{"formula": "ordered Cd₀.₅Zn₀.₅Te", "sg": "Cm, #8", "case": "Cd vacancy defect, site at 0.24 0 0.74, multiplicity 2, Wyckoff letter a", "xc": "r2SCAN+rVV10 with HSE06 band edges", "charge-state transition level (0/2+) referenced to the VBM [eV]": 0.08, "charge-state transition level (0/2+) under the CBM [eV]": 1.75, "charge-state transition level (−/0) referenced to the VBM [eV]": 0.20, "charge-state transition level (−/0) under the CBM [eV]": 1.63, "charge-state transition level (2−/−) referenced to the VBM [eV]": 0.49, "charge-state transition level (2−/−) under the CBM [eV]": 1.34}